| compound | space group | system | functional | result |
|---|---|---|---|---|
| Zr<sub>4</sub>TaN<sub>4</sub> | #87 | ε<sub>biax</sub> = +2% in the (001) plane | DFT (PBEsol) | density of states within about 0.2 eV of the Fermi level 0.359 states/eV per atom; energy relative to the unstrained cell 17.69 meV/atom; mean in-plane stress, positive in tension 10.78 GPa |
| In<sub>3</sub>Al<sub>2</sub>N<sub>2</sub>P<sub>3</sub> | #160 | - | r2SCAN meta-GGA | volume 19.3 Å³ per atom |
| Ti<sub>2</sub>ZrSe<sub>2</sub>Te<sub>4</sub> | #156 | - | DFT-LDA | calculated band gap 0.00 eV |
| Zr<sub>5</sub>TaSi<sub>4</sub> | #83 | - | DFT (PBEsol) | volume 17.7 Å³ per atom |